Calculated properties

Formula; Space group; Theory; Result; experiment
Na3CoF6; P21/c; r²SCAN; "density 3.46 g/cm³; energy relative to competing phases -54 meV per atom; cohesion energy 4.05 eV atom⁻¹"; -
monoclinic Gd2O3; C2/m; r2SCAN+rVV10; "density 8.42 g/cm³; energy relative to competing phases 7 meV per atom; cohesion energy 7.19 eV atom⁻¹"; density = 8.298 g/cm³ (monoclinic)
LiNi2FeO4; P4/mmm; r²SCAN; "density 5.81 g/cm³; energy relative to competing phases 43 meV per atom; cohesion energy 4.86 eV atom⁻¹"; -
TmCu4Au; F-43m; r²SCAN; "density 11.96 g/cm³; energy relative to competing phases -25 meV per atom; total density of states (TDOS) at EF 0.54 per eV per atom"; -
FeRu4Si3; Im-3m; r2SCAN+rVV10; "density 9.13 g/cm³; cohesion energy 6.35 eV atom⁻¹; total density of states (TDOS) at EF 0.155 per eV per atom"; -
LaHfN3; Pmmn; r²SCAN; "density 8.21 g/cm³; energy relative to competing phases 240 meV per atom; cohesion energy 6.25 eV atom⁻¹"; -
layered Li2MnO3; C2/m; r²SCAN; "density 3.95 g/cm³; cohesion energy 4.74 eV atom⁻¹"; density = 3.9 g/cm³ (monoclinic)
KCoO2; I-42d; PBEsol; "density 3.82 g/cm³; total density of states (TDOS) at EF 0.29 per eV per atom"; KCoO2 (tetragonal, P4/nmm): density = 3.65 g/cm³ (powder, directly measured, not X-ray density)
B2 PuRu; -; PBE; "density 14.79 g/cm³; energy relative to competing phases 8 meV per atom; cohesion energy 5.18 eV atom⁻¹; total density of states (TDOS) at EF 2.83 per eV per atom"; density = 14.87 g/cm³ (CsCl type, from X-ray cell)
InS; Pnnm; PBE; "density 4.67 g/cm³; cohesion energy 3.20 eV atom⁻¹"; density = 5.18 g/cm³
Ti2CO; R-3m; r²SCAN; "density 5.14 g/cm³; cohesion energy 6.91 eV atom⁻¹; total density of states (TDOS) at EF 0.411 per eV per atom"; -
CsKNiAs2; Pmma; r²SCAN; "density 4.06 g/cm³; energy relative to competing phases 33 meV per atom; cohesion energy 2.91 eV atom⁻¹"; -
La3MnBi5; P6_3/mcm; PBE; "density 9.24 g/cm³; energy relative to competing phases 88 meV per atom; cohesion energy 3.89 eV atom⁻¹; total density of states (TDOS) at EF 0.50 per eV per atom"; -
theta-Al2O3; C2/m; r²SCAN; "density 3.62 g/cm³; energy relative to competing phases 22 meV per atom; cohesion energy 6.43 eV atom⁻¹"; "density = 3.69 g/cm³ (θ); Al2O3 (phase not stated): cohesive energy = 3081.9 kJ/mol (atomization enthalpy from thermochemical formation enthalpies)"
AgC4N3; Ima2; r2SCAN+rVV10; "density 2.77 g/cm³; energy relative to competing phases 525 meV per atom; cohesion energy 5.54 eV atom⁻¹"; -
BeIn2Cl4; P21; PBE; "density 2.99 g/cm³; energy relative to competing phases -27 meV per atom; cohesion energy 3.16 eV atom⁻¹"; -